DFT results

crystal & symmetry & system & experiment & theory & remark & ionisation energy [eV] \\
\hline
Zn2PI & R3m, rhombohedral & 2D sheet, 1L & - & PBE+D3(BJ) & doubtful & 4.44 \\
MgS2 & R-3m, rhombohedral & (11-20) surface, thickness t = 21.9 Å & - & LDA & - & 5.17 \\
BiSb3Se2S2Te2 & - & 2D sheet & - & HSEsol & - & 6.21 \\
wurtzite ZnTe & P63mc & (11-20) surface, 4.3 Å film & ZnTe (F-43m): ionisation energy = 5.79 eV & HSE06@PBE & - & 6.11 \\